Crystal, Case, Method, Remark, Result
Mg on the Ni sublattice at the Σ9 (221)[1-10] symmetric tilt GB of CsCl-ordered NiAl, "substitutional at the most compressed Ni site, one solute per 0.74 nm²", r²SCAN, not checked against measurements, "solute segregation energy, referenced to a substitutional site in bulk NiAl (negative values favour segregation) -0.63 eV"
Mn-for-Al substitution at the NiAl(110)‖w-AlN(000-1) (N-terminated) coincidence interface, "solute at the most compressed of the Al sites, 0.93 nm² of interface per solute, matching 8:11 surface unit cells, rotated 12.4°, AlN at 3.7% and -2.7% strain", r²SCAN, "not checked against measurements; an idealized interface, with no sites tried inside the AlN", "solute segregation energy, referenced to a substitutional site in bulk NiAl (negative values favour segregation) -0.22 eV"
Co_Al substitutional defect at the coincidence interface between NiAl(110) and O-terminated SiO2(0001) (α-quartz), "1.74 nm² of interface per solute atom, surface cell ratio 15:8, relative rotation 30°, residual SiO2 strain 2.9% / 0.8%", GGA-PBEsol, "not checked against measurements; an idealized interface, with no sites tried inside the SiO2; the partner has distorted", min E_seg vs. substitutional solute in bulk NiAl (E_seg < 0: segregation favored) -0.27 eV